First-principles data

K2PuI4Br2 [C2/m] / r2SCAN+rVV10 / formation energy: -1.51 eV per atom
monoclinic RuGaLi4O6 [C2] / DFT-r2SCAN / distance to the next valence band of its spin: 0.09 eV